Simulation summary

SrTiO3 (strontium titanium trioxide) [P21/m, #11]; r2SCAN; main component Vzz of the EFG tensor at Sr 7.80 ×10²¹ V/m²; Sr quadrupolar asymmetry parameter ηQ 0.61; magnitude of the Sr quadrupole coupling constant 57.5 MHz; highest Sr NQR frequency 9.30 MHz; main component Vzz of the EFG tensor at Ti -4.05 ×10²¹ V/m²; Ti quadrupolar asymmetry parameter ηQ 0.78